Simulation summary

[r2SCAN+D3(BJ)] monoclinic GaLa2SbTe6 (#8): ⟨dNN⟩ (Ga site, 3-fold coordination) = 2.612 angstrom